## CdZn2Se2Te (#156)
r2SCAN results
ρ: 5.503 g/cm3
average distance from each atom to its closest neighbor: 2.537 Å
unit cell dimension a: 4.194 Å
unit-cell parameter c: 10.47 Å
average of the 4 shortest interatomic distances from the Cd site: 2.719 Å

## Fe6AlGe (#123)
r2SCAN results
D(E) averaged from about 0.2 eV below to about 0.2 eV above EF: 0.437 states/eV per atom
degree of spin polarisation around EF: 12.64 %
largest on-site spin moment: 2.646 μ_B